Crystal; Space group; Theory; Result
ordered CsK₀.₅Rb₀.₅AuP; No. 6; DFT-r2SCAN; mean distance from Au to its 2 nearest neighbours 2.402 Å
Cd₂AuAgCs₂Se₄; No. 12; DFT-r2SCAN; "mean distance from Au to its 2 nearest neighbours 2.431 Å; mean distance from Ag to its 2 nearest neighbours 2.493 Å"
AuAgSr₂AsPO₈; No. 38; DFT-r2SCAN; mean distance from Au to its 2 nearest neighbours 2.139 Å